Calculations on the Sc_Ga-N_i associate in wurtzite GaN (charge 0, spin 1/2, about C1 symmetry, nucleus: Ga with 4 N at 1.84 to 1.93 Å, 1.84 Å from the atom with the most spin) with PBEsol on HSE06 geometries (remark: the isotropic part lacks core polarization) yield an isotropic hyperfine parameter a(⁶⁹Ga) of -53.5 MHz and a Ga-69 dipolar hyperfine constant A_dip (A∥ = A_iso + 2A_dip) of 1.75 MHz.